IrNiSi4 (R-3m) | PET-OMat-S (machine-learned potential) | E_f -0.4 eV per atom
orthorhombic GaAlN₂ (Pmm2, #25) | PET-OMat-S (machine-learned potential) | E_f -1.0 eV per atom
monoclinic In₂AlGaN₃As (Pm, #6) | DFT (LDA) (remark: doubtful: it includes the strain energy of another functional's geometry) | E_f -0.4 eV per atom
orthorhombic Ru₂B (Pnnm, #58) | PET-MAD-S 1.6 (machine-learned potential) | E_f 0.0 eV per atom
trigonal HfNbSi₂C₄ (P3m1, #156) | WC | E_f 0.0 eV per atom
HgZnTe2 (I-42d) | DFT (LDA) (remark: doubtful: it includes the strain energy of another functional's geometry) | E_f -0.3 eV per atom
cubic MgNbRuNi (F4̄3m, #216) | DFT (LDA) | E_f -0.1 eV per atom
trigonal In₆PN₄Sb (P3m1, #156) | PET-MAD-S 1.6 (machine-learned potential) | E_f 0.0 eV per atom
cubic BaSrSn (F4̄3m, #216) | DFT (LDA) | E_f -0.6 eV per atom
orthorhombic Ba₂Te₂Se₃S (Fmm2, #42) | DFT-HSE06 | E_f -1.1 eV per atom
monoclinic Ag₂HgGeS₂Te₂ (C2, #5) | PBEsol+D3(BJ) | E_f -0.1 eV per atom
monoclinic Rb₄K₄Se₃S (Pm, #6) | DFT-r2SCAN | E_f -1.3 eV per atom
monoclinic TaNbW₂ (P2/m, #10) | SG4 | E_f -0.1 eV per atom
ZnAl4As4S (R3m) | DFT-r2SCAN | E_f -0.7 eV per atom
tetragonal TiZrMo₂Si₂ (I4mm, #107) | r2SCAN+SOC | E_f -0.6 eV per atom
TlIn4I5 (Immm) | PET-MAD-S 1.6 (machine-learned potential) | E_f -0.7 eV per atom
TaAu (Pmma) | PET-OMat-S (machine-learned potential) | E_f 0.0 eV per atom
tetragonal RbKCd₂Cl₄Br₂ (I4/mmm, #139) | MS2 | E_f -1.5 eV per atom
tetragonal NaYW₂O₈ (I4̄, #82) | DFT-PBEsol | E_f -2.6 eV per atom
tetragonal Cu₂PdZn₃ (P4/mmm, #123) | optPBE-vdW | E_f -0.2 eV per atom
tetragonal CaRuCoSi₂ (I4̄m2, #119) | DFT-HSE06 | E_f -0.6 eV per atom
Al5NP3As (Imm2) | PET-OMAD-S (machine-learned potential) | E_f -0.6 eV per atom
Sc3Y2GaN6 (P-6m2) | DFT-HSE06 (remark: doubtful: it includes the strain energy of another functional's geometry) | E_f -1.5 eV per atom
tetragonal MoRu₃Cu₂ (P4/mmm, #123) | PET-MAD-S 1.6 (machine-learned potential) | E_f 0.3 eV per atom
rhombohedral Na₂PbSe₂O₈ (R3̄m, #166) | rVV10 (remark: doubtful: it includes the strain energy of another functional's geometry) | E_f -1.2 eV per atom
orthorhombic Ag₂CuAl (Pmmm, #47) | AM05 | E_f 0.0 eV per atom
tetragonal Cu₂NiPt (P4/mmm, #123) | DFT-HSE06 | E_f -0.1 eV per atom
cubic TaSi (P2₁3, #198) | DFT-HSE06 (remark: doubtful: it includes the strain energy of another functional's geometry) | E_f -0.5 eV per atom
tetragonal MgNi₂Ga (P4/mmm, #123) | SOGGA | E_f -0.3 eV per atom
Zn5S3Se2 (I-4m2) | PET-OMat-S (machine-learned potential) | E_f -0.8 eV per atom
triclinic KSnSe₃ (P1̄, #2) | DFT-PBEsol | E_f -0.6 eV per atom
Ag2SiSTe2 (Cmc21) | DFT (LDA) | E_f -0.1 eV per atom